Calculated properties

formula & space group & system & theory & surface energy γ [J m-2] \\
\hline
LaY$_2$Cu$_2$Al$_7$ & R$\bar{3}$m & (01$\bar{1}$2) surface, terminated by CuAl$_2$ over Y & DFT-r2SCAN & 1.4 \\
CaNiPt & Imma & (110) surface, terminated by a half layer of NiPt over Ca & DFT-r2SCAN & 1.4 \\
NiAs-type aluminum arsenide & - & (10$\bar{1}$0) surface, terminated by As over 2 Al & DFT-r2SCAN & 0.8 \\
AgNiF5 & C2/c & (100) surface, ending in F over F and AgNiF & r2SCAN+U & 0.4 \\
Sr3Cu2Ga4 & C2/m & (100) surface, ending in half a plane of Sr over Ga & DFT-r2SCAN & 0.8 \\
tungsten disulphide & P$\bar{6}$m2 & (0001) surface, terminated by S over W & r2SCAN+rVV10 & 0.1 \\
BaTiV$_2$O$_8$ & P$\bar{3}$m1 & (10$\bar{1}$2) surface, terminated by O over O & DFT-r2SCAN & 0.5 \\
Ca3Zn3Al & Cmcm & (010) surface, ending in 2 Ca over Zn & DFT-r2SCAN & 0.7 \\
InSb(P$_2$O$_7$)$_2$ & Pna2$_1$ & (010) surface, terminated by O over O and PO & DFT-r2SCAN & 1.0 \\
CmSi2 & I41/amd & (001) surface, ending in Si over Cm & DFT-r2SCAN & 1.0 \\
Sc$_6$Se$_2$S$_3$ & C2/m & (10$\bar{1}$) surface, terminated by Sc$_6$Se$_2$S$_3$ over Sc$_6$Se$_2$S$_3$ & DFT-r2SCAN & 0.6 \\
Ba$_2$TaN$_3$ & C2/c & (010) surface, terminated by 2 Ba over 2 N, 2 Ba and 2 N & DFT-r2SCAN & 0.5 \\
Ni2NbSn & Fm-3m & (110) surface, ending in Ni2NbSn over Ni2NbSn & DFT-r2SCAN & 1.4 \\
La$_5$Pb$_3$ & P6$_3$/mcm & (0001) surface, terminated by a half layer of La over La$_3$Pb$_3$ & DFT-r2SCAN & 0.7 \\
La2N2Se & C2/c & (31-1) surface, ending in N over La & DFT-r2SCAN & 0.6 \\
potassium cadmium trichloride & Pnma & (001) surface, terminated by Cl over K & r2SCAN+rVV10 & 0.3 \\